Calculated properties

compound & space group & theory & result \\
\hline
C12H10CoN6O6 & P21/c & r2SCAN+rVV10 & Co magnetic moment 2.58 μ_B \\
Sr2FeAlO6 & P4/mmm & r2SCAN+U & Fe magnetic moment 3.17 μ_B \\
LiPaS4Zr & Imma, #74 & DFT-r2SCAN & Pa magnetic moment 0.90 μ_B; Zr magnetic moment 0.35 μ_B \\
Nb3Co3C & Fd-3m & DFT-r2SCAN & Nb magnetic moment -0.05 μ_B \\
PuS4SiTl & P-1, #2 & r2SCAN+rVV10 & Pu magnetic moment 4.76 μ_B \\
Cd2CoNpO6 & P21/c, #14 & r2SCAN+U & Co magnetic moment 2.56 μ_B; Np magnetic moment 1.19 μ_B \\
Cl6Cu2NaRb2 & C2/m, #12 & r2SCAN+rVV10 & Cu magnetic moment 0.33 μ_B \\
MnS3Y & Pnma, #62 & DFT-r2SCAN & Mn magnetic moment 3.69 μ_B \\
Al2Pd5U & I4/mmm, #139 & DFT-r2SCAN & U magnetic moment 2.31 μ_B \\
CsCoCrF6 & C2/m & r2SCAN+U & Co magnetic moment 2.63 μ_B \\
P12Rh2Ti & C2/c, #15 & DFT-r2SCAN & Ti magnetic moment 0.38 μ_B \\
KTl2CrCl6 & P21/c & r2SCAN+U+rVV10 & Cr magnetic moment 2.73 μ_B \\
Ba2O6SbSr & R-3, #148 & DFT-r2SCAN & O magnetic moment 0.16 μ_B \\
Y2Cu2Ga & Immm & DFT-r2SCAN & Y magnetic moment 0.12 μ_B \\
BaSrPuN3 & C2/c & DFT-r2SCAN & Pu magnetic moment 2.89 μ_B \\
Ce2IrNi & P21/m, #11 & DFT-r2SCAN & Ni magnetic moment -0.08 μ_B; Ir magnetic moment -0.06 μ_B \\
CrTiV14 & Cmmm, #65 & DFT-r2SCAN & Ti magnetic moment 0.49 μ_B; Cr magnetic moment -1.93 μ_B \\
Na3S6UV2 & C2/m, #12 & DFT-r2SCAN & U magnetic moment 1.76 μ_B; V magnetic moment 2.22 μ_B \\
Co5Fe6WY & Imm2, #44 & DFT-r2SCAN & Y magnetic moment -0.23 μ_B; W magnetic moment -0.30 μ_B \\
Mn3O16P4V & Pm, #6 & r2SCAN+U & V magnetic moment 1.48 μ_B \\
IrNi4Pt4 & I4/mmm, #139 & DFT-r2SCAN & Ni magnetic moment 0.98 μ_B; Ir magnetic moment 1.04 μ_B; Pt magnetic moment 0.40 μ_B \\
MnRu3Y2 & P63/mmc, #194 & DFT-r2SCAN & Mn magnetic moment 3.65 μ_B; Ru magnetic moment -0.44 μ_B \\
FeV8 & I4/mmm, #139 & DFT-r2SCAN & Fe magnetic moment -1.64 μ_B \\
TaNiVS4 & Imma & DFT-r2SCAN & Ni magnetic moment -0.61 μ_B; Ta magnetic moment 0.13 μ_B; V magnetic moment 1.90 μ_B \\
Br5NaPuRb2 & Cmc21, #36 & r2SCAN+U & Pu magnetic moment 5.59 μ_B \\
F6K2NaTi & Immm, #71 & r2SCAN+U & Ti magnetic moment 0.72 μ_B \\
Ba2NpCmO6 & C2/m, #12 & r2SCAN+U & Np magnetic moment 1.92 μ_B; local magnetic moment on Cm 6.31 μ_B \\
AmK6O6 & R-3, #148 & DFT-r2SCAN & Am magnetic moment 3.37 μ_B \\
C12H12N10NiO4S2 & P-1, #2 & r2SCAN+rVV10 & Ni magnetic moment 1.67 μ_B \\
MnO8PaPu2 & Cmm2, #35 & r2SCAN+U & Mn magnetic moment 4.25 μ_B \\
SrMg2Ni9 & R-3m & DFT-r2SCAN & Sr magnetic moment -0.03 μ_B \\
CuF6Fe & Fm-3m, #225 & r2SCAN+U & Cu magnetic moment -1.20 μ_B; Fe magnetic moment 3.97 μ_B \\